At the PBE level, ordered Mg0.5Zn0.5F2 [P-421m] shows an electron band mass of 0.51 m₀.
According to PBE+D3(BJ), ordered W0.5Mo0.5S0.25Se1.75 [P3m1] has an electron band mass of 0.64 m₀.
According to PBE, AlScO3 [R-3c] has an electron band mass of 2.12 m₀.
According to PBE+D3(BJ), ordered Mg0.25Zn0.75S0.75Se0.25 [R3m] (+0.5% uniaxial strain along [1-100]) has an electron band mass of 0.17 m₀.
According to rSCAN, YGaIn2N4 [Pm] has an electron band mass of 0.14 m₀.
At the PBEsol level, ordered Mg0.25Zn0.375Cd0.375O [Pm] shows an electron band mass of 0.13 m₀.
At the PBEsol level, zinc-blende GaN shows an electron band mass of 0.16 m₀. Experimentally, it has an electron mass of 0.15 m_e (zincblende, band edge).
According to PBE+D3(BJ), rock-salt KF (+2% uniaxial strain along [001], other dimensions held) has an electron band mass of 0.55 m₀.
At the LDA level, SnSi4C5 [R3m] (+2% biaxial strain in the (10-10) plane, other dimensions held) (remark: doubtful: the gap is so narrow that the bands may be inverted) shows an electron band mass of 0.31 m₀.
According to PBEsol, Sr2ZrSnO6 [I4/m] (+1.5% biaxial strain in the (100) plane) (remark: doubtful) has an electron band mass of 0.50 m₀.
According to PBE, a 2D slab of ordered In0.5Ga0.5S0.25Se0.75 (-1.5% biaxial strain in its plane) has an electron band mass of 0.23 m₀.
According to PBEsol, HfZr4O10 [I4/mmm] (-2.25% biaxial strain in the (001) plane, other dimensions held) has an electron band mass of 0.69 m₀.
According to RPBE+D3, defect chalcopyrite Al2CdTe4 (+3% biaxial strain in the (001) plane) has an electron band mass of 0.24 m₀.
At the PBEsol level, Zn3SSe2 [P3m1] (+1% uniaxial strain along [1-100]) shows an electron band mass of 0.12 m₀.
At the PBE level, Zn2SiO4-II (+1.5% biaxial strain in the (001) plane, other dimensions held) shows an electron band mass of 0.32 m₀.
According to PBEsol, half-Heusler PtScSb has an electron band mass of 1.14 m₀.
According to PBE, GeSi2N4 [Pm] has an electron band mass of 0.40 m₀.
At the revPBE+D3(BJ) level, ordered GaTe0.25Se0.375S0.375 [P3m1] shows an electron band mass of 0.11 m₀.
At the PBE level, HgNa2I4 [I-4] (+2% biaxial strain in the (001) plane, other dimensions held) shows an electron band mass of 0.73 m₀.
At the MS2 level, CdCs2Se2O6 [R-3m] (+1.5% biaxial strain in the (10-10) plane) shows an electron band mass of 0.66 m₀.
At the WC level, Ga3In2AlN6 [Cm] (+1.5% uniaxial strain along [100]) shows an electron band mass of 0.12 m₀.
At the LDA+U level, ordered BaZr0.5Ti0.5O3 [Amm2] (+1% uniaxial strain along [100], other dimensions held) shows an electron band mass of 0.69 m₀.
At the rev-vdW-DF2 level, W2Se3Te [P3m1] (+0.5% biaxial strain in the (0001) plane) (remark: doubtful) shows an electron band mass of 0.49 m₀.
At the LAK level, HfGeSi2N4O2 [P1] shows an electron band mass of 0.48 m₀.
According to LDA, AuLi5Cl6 [C2/m] has an electron band mass of 0.90 m₀.
According to PBEsol, TaCu2TlS4 [Ama2] (+1.2% biaxial strain in the (001) plane) (remark: doubtful) has an electron band mass of 0.81 m₀.
According to PBE, SnSi2C3 [Imm2] has an electron band mass of 0.28 m₀.
According to mBJ, Zn2SnSiO6 [R3] (+2.4% biaxial strain in the (0001) plane, other dimensions held) has an electron band mass of 0.35 m₀.
At the PBE level, ordered Rb0.5Li0.5S [P3m1] shows an electron band mass of 0.72 m₀.
At the PBE level, AlGaInN3 [P3m1] (-2.25% biaxial strain in the (0001) plane) shows an electron band mass of 0.13 m₀.
At the LDA level, ordered W0.5Mo0.5S2 [P-6m2] (+2% uniaxial strain along [11-20]) (remark: doubtful) shows an electron band mass of 0.57 m₀.
At the PBE+D3(BJ) level, ordered ZnTe0.75S0.25 [P-43m] (-2.4% biaxial strain in the (001) plane) (remark: doubtful) shows an electron band mass of 0.11 m₀.